DFT results

Task: estimate the HSE06 on r2SCAN geometries result for an O atom (bonded to 2 In and 1 Ga at 1.83 to 2.23 Å) in amorphous In-Ga oxide (In:Ga = 2:1) (defect-free, quenched sample 7) (remark: such values missed their lab check; a learned potential made the glass).
Answer: quadrupole coupling C_Q of ¹⁷O 5.62 MHz

Task: estimate the PBE0-D3(BJ)//ωB97X-D3(BJ) result for the gas-phase ligand exchange Ni(acac)2 + Al(CH3)3 → Ni(acac)(CH3) + Al(acac)(CH3)2 (acac: acetylacetonate) (remark: not checked against measurements; a ground state's spin is unsure).
Answer: transition-state enthalpy at 298 K (relative to the separated reactants, triplet path, step 2 of 2) -44.3 kJ/mol

Q: What does ωB97X-D3(BJ) give for the gas-phase reaction between MoO$_2$Cl$_2$ and GeH$_3$ yielding MoO$_2$Cl and GeH$_3$Cl by abstraction?
A: The Hirshfeld charge on the Mo in the first product is 0.86 e, the Ge-Cl distance (new bond in the second product) is 2.15 Å, the Ge-Cl Mayer bond order (new bond in the second product) is 1.01 and the Hirshfeld charge on the Ge in the second product is 0.33 e.

Task: estimate the harmonic transition-state theory on RPBE//rev-vdW-DF2 result for the elementary step CH$_2$CC* → CH$_2$* + C2* on Ti$_5$Si$_3$(0001) with mixed Si/Ti termination (remark: the program warned about an electronic state).
Answer: log10 of the forward rate constant in s⁻¹ (200 °C) 1.6, log10 of the forward rate constant in s⁻¹ (300 °C) 3.6 and log10 of the forward rate constant in s⁻¹ (400 °C) 4.9

Task: estimate the PBEsol ΔSCF on r2SCAN+rVV10 geometries result for a C atom (bonded to 2 H and 2 C; one of 4 alike) of intact adsorbed HexSH on amorphous Al2O3 with 7.2 OH per nm² (coverage 0.45 per nm²) (remark: its lab check passed, but had no case like this; one small patch, and a learned potential made the glass; the surface is metastable, as it has a lower form).
Answer: core-level C 1s binding energy (from the vacuum level of the adsorbate-free surface, calibrated to one measured line) 290.16 eV

Task: estimate the optB86b-vdW result for a 6-layer stack of BN in Ab Bc Ca Ab Ca Ab stacking (stacking order: bottom → top, anions: uppercase) (remark: not checked against measurements).
Answer: valence band maximum relative to the vacuum above -5.577 eV and conduction band minimum relative to the vacuum above -1.597 eV

Task: estimate the HSE06 result for palladium in an interstitial position (Pd$_\text{i}$) in A-type La$_2$O$_3$ (remark: a further charge may be stable; a lower state may be missing; this method missed its lab check).
Answer: lowest stable charge -2 e

Q: What does r2SCAN give for interstitial Cu diffusion along the (10-13) twin boundary in WC-type TaN (remark: not checked against measurements; a path might leave an antisite behind)?
A: The migration barrier in the easiest direction minus the bulk's is -2.84 eV and the migration barrier in the easiest direction minus the bulk's, plus the segregation energy is -8.44 eV.